{"formula": "In-Ga-O in the amorphous phase (In:Ga at. ratio 1:1)", "case": "Ga atom (bonded to 4 O; 2.80 Å from the defect) at interstitial H (charge +1; as a hydroxyl; nearest metals In at 2.7 Å, Ga at 2.7 Å, In at 2.7 Å, Ga at 2.8 Å and In at 2.9 Å)", "xc": "HSE06 on r2SCAN geometries", "remark": "such values missed their lab check; a learned potential made the glass; includes a lasting rearrangement of the glass", "⁷¹Ga C_Q [MHz]": 6.8}
{"formula": "AlN(0001) with 3/4 ML NH2 and 1/4 ML NH3 on the top-layer Al atoms", "case": "bis(cyclopentadienyl)ruthenium adsorbed, in-plane cell area 1.00 nm²", "xc": "HSE06-D3(BJ)//r2SCAN+rVV10", "remark": "not checked against measurements; the polar slab has an unscreened field", "non-dissociative adsorption energy (negative if bound) [eV]": -0.59}
{"formula": "gaseous InH(NEt2)⁻", "case": "singlet, anion of: (diethylamido)hydridoindium", "xc": "ωB97X-D3(BJ)", "In–H distance (center to ligand) [Å]": 1.892, "In-N internuclear distance [Å]": 2.152, "θ_H-In-N [deg]": 92}
{"formula": "hydroxylated α-Al2O3(0001) surface with 15.3 bridging OH groups per nm²", "case": "band of the O-H stretch of weakly hydrogen-bonded OH bonded to two Al (mixed with the O-H stretch of hydrogen-bonded OH bonded to two Al; one mode per cell) at the reacting site after the step O-H* + SiMe3Cl → O-SiMe3* + HCl, 1.4 nm² per periodic cell", "xc": "rev-vdW-DF2", "remark": "not checked against measurements; the product may have lower forms", "out-of-plane IR intensity per cell [km/mol]": 68}
{"formula": "silver (Ag)", "sg": "Fm-3m", "case": "silver-vacancy-assisted migration of silver-site palladium, path: the lowest for long-range travel", "xc": "RPBE", "migration barrier [eV]": 0.90}
{"formula": "a free-standing (001) film of 6 cation layers cut from polar orthorhombic (Pca21) HfO2", "case": "polar axis c, with 1 × (O replaced by N on the positive face and O replaced by F on the negative face) per 26 Å² cell", "xc": "HSE06 on r2SCAN+rVV10 geometries", "remark": "this method missed its lab check; the k-mesh can miss a band edge", "E_vac − E_VBM(bulk) at the positive polar surface [eV]": 8.18, "IP (bulk VBM, P⁻ surface) [eV]": 8.47}
{"formula": "a-InGaZnO4 (low density, 4.75 g/cc)", "case": "Zn atom (bonded to 4 O; 3.24 Å from the defect) at an O vacancy holding two H (charge 0; as two H on metals; the missing O was bonded to 2 In, 1 Ga and 1 Zn; nearest metals In at 2.0 Å, Ga at 2.3 Å, In at 2.5 Å, Zn at 2.5 Å and Zn at 3.4 Å)", "xc": "r2SCAN", "remark": "such values missed their lab check; a learned potential made the glass", "⁶⁷Zn quadrupole coupling C_Q (eQV_zz/h) [MHz]": -18.6, "quadrupolar asymmetry": 0.89}
{"formula": "an isolated pair of neutral Na and Rh atoms", "case": "lowest electronic state found, head-on collision, by centre-of-mass energy", "xc": "scalar-relativistic ωB97M-V", "remark": "not checked against measurements", "minimum internuclear distance at a collision energy of 1000 eV [Å]": 0.4948, "minimum internuclear distance at a collision energy of 3000 eV [Å]": 0.3266}
{"formula": "borophosphosilicate glass (BPSG) with 3 B and 2 P atoms per 14 Si atoms (Si28B6P4O75 cell)", "case": "one Cl2 molecule, at one cell's bottleneck, in a ring of 7 Si, 3 B, 1 P and 11 O atoms, centred 1.73 Å from the nearest atom of the undisturbed glass, closest contact Cl to B 2.62 Å", "xc": "rev-vdW-DF2 on r2SCAN+rVV10 geometries", "remark": "not checked against measurements; the glass is a bond-switching model; bonds of the glass change", "permeation activation energy E_P (maximum along the most favorable pathway through the glass, measured from the free gas) [eV]": 1.77, "E_a for diffusion (highest transition state on the easiest route through the glass vs. the most stable site) [eV]": 2.17}
{"formula": "otherwise H-terminated Si(110)", "case": "gain peak (mostly the Si-H stretch of SiH bonded to Si) in the infrared difference spectrum (after less before, reacting groups only, field normal to the surface, 20 cm-1 line width) of the step SiH2Cl* → SiH* + HCl(g) (at two bonded surface atoms (Si-SiH2Cl and Si-H)), 1.3 nm² per periodic cell", "xc": "r2SCAN+rVV10", "remark": "not checked against measurements; this method's intensities are noisy on Si and Ge, and weak ones by twofold or more; the product may have lower forms", "IR intensity gain per cell, expressed as a single line of equal peak height [km/mol]": 9.3}
{"formula": "splitting of adsorbed SiCl2F into adsorbed SiClF and one chlorine adatom on the silicon-terminated (10-11) plane of hexagonal MoSi2", "xc": "harmonic transition-state theory on r2SCAN+rVV10//rev-vdW-DF2", "remark": "the same calculation in rev-vdW-DF2 missed its lab check on barriers; the saddle has no imaginary mode on a rigid slab", "log10(k_f/s⁻¹) at 200 °C": 11.2, "log10(k_f/s⁻¹) at 300 °C": 11.4, "log10(k_f/s⁻¹) at 400 °C": 11.6, "log10 of the reverse rate coefficient in s⁻¹ per surface site at 300 °C, for unit coverages of the reacting species": 4.9}
{"formula": "an O vacancy with added N near the interface of amorphous SiO2 on amorphous InGaZnO4", "case": "1.3 Å into the amorphous InGaZnO4 from interface 1", "xc": "HSE06", "remark": "one site in one model", "net spin polarization N↑ − N↓ in charge state +2 [μ_B]": 1, "d(N–O), shortest bond of the N atom, q = +2 [Å]": 1.344, "IAO charge of the N atom, charge state +2 [e]": -0.29, "Hirshfeld spin population of the most spin-polarized atom, N, charge state +2 [μ_B]": 0.67}
{"formula": "amorphous 4:2:3 indium-gallium-zinc oxide", "case": "O atom (bonded to 1 In, 1 Ga and 2 Zn; 2.85 Å from the defect) at an O vacancy (charge 0; the missing O was bonded to 1 In and 2 Ga; nearest metals Ga at 1.5 Å, In at 1.7 Å, Ga at 2.9 Å, In at 3.0 Å and Zn at 3.2 Å)", "xc": "HSE06 on r2SCAN geometries", "remark": "such values missed their lab check; a learned potential made the glass", "oxygen-17 quadrupolar coupling C_Q [MHz]": 2.13}
{"formula": "amorphous 1:3:6 indium-gallium-zinc oxide", "case": "Ga atom (neighbours O at 1.89, 1.90, 1.94 and 2.08 Å; H at 1.64 Å; nearest metal Zn at 2.76 Å; 1.64 Å from the defect) at interstitial H (charge -1; as H on metal; nearest metals Ga at 1.6 Å, Zn at 1.9 Å, Ga at 2.5 Å, Zn at 3.2 Å and Zn at 3.5 Å)", "xc": "r2SCAN", "remark": "not checked against measurements; a learned potential made the glass; usually not the lowest form at this charge; without the cell's charged background, about 0.2 eV higher per unit of positive charge; with the core hole its sign may differ", "Ga 1s binding energy shift without final-state effects, relative to the Ga average in the defect-free film [eV]": -0.29, "initial-state Ga 1s core-level shift (CLS) from the same atom's binding energy in the pristine structure [eV]": -0.57}
{"formula": "Mn at the (10-12)[1-210] symmetric tilt grain boundary of hcp Ru", "case": "solute swapped for a Ru atom 3.4 Å from the plane of the boundary, one per 0.69 nm² of boundary area", "xc": "r2SCAN", "remark": "this method missed its lab check", "energy of the segregated solute minus that of the solute on a substitutional site in bulk Ru [eV]": -0.09}
{"formula": "MoO2F2 + H2 → Mo(OH)2F2 (addition, gas phase)", "xc": "ωB97M-V//ωB97X-D3(BJ)", "remark": "not checked against measurements", "heat of reaction ΔH at 298 K [kJ/mol]": 26.3, "reaction Gibbs energy Δ_rG at 100 °C and 1 bar [kJ/mol]": 57.1, "reaction Gibbs energy Δ_rG at 200 °C and 1 bar [kJ/mol]": 65.8, "reaction Gibbs energy Δ_rG at 300 °C and 1 bar [kJ/mol]": 74.6, "reaction Gibbs energy Δ_rG at 400 °C and 1 bar [kJ/mol]": 83.5}